Computed values

Q: What does DFT (r2SCAN) give for K3GaS3 (P21/c, #14)?
A: The volume is 28 Å³ per atom.

Q: What does DFT (r2SCAN) give for La4OsSi5O18 (P1, #1) (ISPIN = 1)?
A: The formation energy is -3.0 eV per atom.

Q: What does r2SCAN+U give for CrV3O6 (P1)?
A: The density is 4.98 g/cm³ and the energy above competing phases is 6 meV/atom.

Task: estimate the DFT (r2SCAN) result for B at an interstitial site in CoNi7Si8 (P-1, #2).
Answer: volume that one added B atom takes up 4.6 Å³ and change of the cell's net moment with one B atom added 0.00 μB

Q: What does DFT (r2SCAN) give for BeZnSi2P4 (I-4, #82)?
A: The bulk modulus is 97 GPa.

Q: What does HSE06 with spin-orbit coupling give for Cd2SnGeAs4 (I-4, #82)?
A: The calculated band gap is 0.3 eV.

Task: estimate the hybrid DFT (HSE06) result for HgGa4Sb4Te (Cm, #8).
Answer: calculated least direct gap 0.62 eV

Q: What does DFT (r2SCAN) give for Ti3Si4 (Cmcm, #63)?
A: The density is 4.15 g/cm³, the energy above competing phases is 105 meV/atom, the cohesive energy is 5.25 eV/atom and the states at Fermi level is 0.48 per eV per atom.

Task: estimate the r2SCAN+U+rVV10 result for Ti5Sn5O14 (P1, #1).
Answer: shear modulus 33 GPa and Young's modulus 84 GPa

Task: estimate the DFT (r2SCAN) result for NbTc2Ge (Fm-3m, #225).
Answer: bulk modulus 250 GPa

Q: What does a search for surface states (r2SCAN+rVV10) give for ScAsTe (Pnma, #62) (remark: a narrow gap among heavy atoms, without spin-orbit coupling)?
A: The calculated semilocal surface band gap is 0.26 eV.

Q: What does r2SCAN with spin-orbit coupling give for Ag2SnSe3 (Cc) (temperature: 300, doping: 19)?
A: The conductivity mass with 10¹⁹ electrons per cm³ at 300 K is 0.22 mₑ, the peak power factor with electrons at 300 K for 10 fs is 1.7 μW/(cm K²), the peak power factor with electrons at 300 K for 10 fs along the best axis is 2.0 μW/(cm K²), the conductivity mass with 10¹⁹ holes per cm³ at 300 K is 1.40 mₑ, the peak power factor with holes at 300 K for 10 fs is 15.0 μW/(cm K²) and the peak power factor with holes at 300 K for 10 fs along the best axis is 19.5 μW/(cm K²).

Task: estimate the r2SCAN+rVV10 result for CeThN2 (10-17) (R-3m, #166).
Answer: surface energy 1.5 J/m²

Task: estimate the r2SCAN+rVV10 result for Ba3CaZr4O12 (I4mm).
Answer: formation energy -3.6 eV per atom

Q: What does r2SCAN+rVV10 give for Ga4GeSb2S (I-42m, #121)?
A: The density is 5.18 g/cm³, the energy above competing phases is 54 meV/atom and the cohesive energy is 3.34 eV/atom.

Task: estimate the r2SCAN, against HSE06's band edges result for Mn at the Sn position in α-PbO2-type SnO2 (Pbcn, #60).
Answer: defect's donor level, below the conduction-band bottom 2.16 eV and depth of Mn's deepest level 0.97 eV

Task: estimate the hybrid DFT (HSE06) result for Ca3Ag2Cl8 (C2/m, #12).
Answer: calculated band gap 4.9 eV

Q: What does DFT (r2SCAN) give for ordered In0.75Ga0.25Sb (102) (I-42m, #121)?
A: The adsorption energy of NH3 by r2SCAN is -1.01 eV.

Q: What does hybrid DFT (HSE06) give for BaSr3Bi2O (I4mm, #107)?
A: The calculated least direct gap is 1.29 eV, the calculated band gap with spin-orbit coupling is 0.71 eV, the density is 5.97 g/cm³ and the energy above competing phases is -4 meV/atom.

Q: What does DFT (r2SCAN) give for La3Mg7Ir4 (C2/m, #12)?
A: The volume is 22 Å³ per atom.

Task: estimate the DFT (r2SCAN) result for LiNi3Ga4 (321) (Im-3m, #229) (ISPIN = 1).
Answer: surface energy 1.1 J/m²

Q: What does DFT (r2SCAN) give for quadruple perovskite TmCu3Mn4O12 (Im-3)?
A: The density is 6.82 g/cm³, the energy above competing phases is 10 meV/atom and the states at Fermi level is 0.20 per eV per atom.

Q: What does r2SCAN+rVV10 give for CaZn4O5 (110) (Cmc21, #36)?
A: The semilocal electron affinity is 3.53 eV and the semilocal ionisation energy is 5.25 eV.

Task: estimate the DFT (r2SCAN) result for ordered Mg0.25Zn0.75Se (I-42m, #121).
Answer: density 4.72 g/cm³, energy above competing phases 11 meV/atom and cohesive energy 3.02 eV/atom

Q: What does DFT (r2SCAN) give for Y36W5SbO72 (P-1, #2)?
A: The volume is 14 Å³ per atom.

Q: What does DFT (r2SCAN) give for SmTl2 (Cmmm) (remark: 4f moments left out)?
A: The net magnetic moment is 0.0 μB per atom.

Q: What does r2SCANh give for CaZn7Sn16O40 (Fmm2, #42)?
A: The calculated band gap is 2.7 eV.

Task: estimate the r2SCAN+rVV10 result for the (10-10) surface of Ca3Pd2 (R-3).
Answer: work function 3.0 eV

Task: estimate the r2SCAN+rVV10 result for Cs2Hg3Se4 (Ibam, #72).
Answer: bulk modulus 25 GPa

Q: What does DFT (r2SCAN) give for Na3CuO2 (Ibam)?
A: The volume is 13 Å³ per atom.

Task: estimate the RPBE against the same mixture relaxed again result for ordered Hf0.5Zr2.5C2 (C2/m, #12) (compare: mixture).
Answer: energy in RPBE above the mixture of its competing phases 60 meV per atom

Q: What does DFT (r2SCAN) give for Ba3LaMn2O8 (Amm2, #38) (remark: the magnetic order is undecided)?
A: The net magnetic moment is 0.5 μB per atom.